First-principles data

With vdW-DF-cx, we obtain for monoclinic C4H9Cl2F3O3PTeSb [P2_1/c] an electron band mass of 1.32 m₀. Calculations on trigonal Al2TeO6 [P-31m] (-1.5% equibiaxial strain in (11-20)) with PBEsol yield an electron band mass of 0.33 m₀. With r2SCAN, we obtain for orthorhombic Mg2PN3 [Cmc2_1] (+2.4% equibiaxial strain in (100)) an electron band mass of 0.38 m₀. Calculations on monoclinic ordered Mg0.4Zn0.6Se0.6Te0.4 [Cm] with r2SCAN yield an electron band mass of 0.16 m₀.